Crystal	Symmetry	Theory	Result
Sc6CoAg2	Amm2	r2SCAN meta-GGA	EFG Vzz (Co) 6.69 ×10²¹ V/m²; Co quadrupolar asymmetry parameter ηQ 0.28; unsigned quadrupole coupling constant (QCC) of Co 68.0 MHz; highest NQR transition frequency for Co 14.4 MHz; EFG Vzz (Ag) -11.2 ×10²¹ V/m²; Ag quadrupolar asymmetry parameter ηQ 0.28
C10H20F2N2O2Si2	P2_1/c	r²SCAN+rVV10	EFG Vzz (N) -8.16 ×10²¹ V/m²; N quadrupolar asymmetry parameter ηQ 0.13; unsigned quadrupole coupling constant (QCC) of N 4.03 MHz; highest NQR transition frequency for N 3.16 MHz; EFG Vzz (Si) 8.43 ×10²¹ V/m²; Si quadrupolar asymmetry parameter ηQ 0.28